Calculated properties

We ran MACE-MPA-0 (machine-learned potential) on PdPt3Se8 (R-3, No. 148) and found that its elastic stiffness constant C44 is 33.37 GPa, its ν_VRH is 0.351, its polycrystalline P-wave velocity is 3.729 km/s, its polycrystalline transverse sound velocity is 1.785 km/s and its Debye temperature (elastic) is 220.1 K.